r²SCAN gives Y3Ni3BiSb2 (space group Imm2, no. 44) a net moment of 0.0 μB/atom.
r²SCAN predicts that CaIr3B2 (space group P6/mmm) has a density of 13.32 g/cm³, a cohesive energy of 6.63 eV/atom and a states at Fermi level of 0.164 per eV per atom.
r²SCAN gives NaCuSe (space group P63/mmc, no. 194) a net moment of 0.0 μB/atom.
r²SCAN predicts that Li3TaO4 (space group C2/m) has a net moment of 0.0 μB/atom.
PBE predicts that Sc2TiNi3Si3 (space group Amm2, no. 38) has a calculated band gap of 0.0 eV.
r2SCAN+rVV10 predicts that BaYAgTe3 (space group Cmcm, no. 63) has a net moment of 0.0 μB/atom.
r2SCAN+rVV10 gives ordered CuI0.25Br0.5Cl0.25 (space group Pm, no. 6) an energy of formation of -0.3 eV/atom.
r²SCAN gives NaPr2OsO6 (space group P21/c) a density of 7.42 g/cm³ and an energy above competing phases of -38 meV/atom.